Computed values

Se₃₃S₄ (space group C2) by r2SCAN+rVV10 -> formation enthalpy 0.0 eV atom⁻¹
BaWS₄ (space group I4₁/a) by HSE06+D3 -> formation enthalpy -1.1 eV atom⁻¹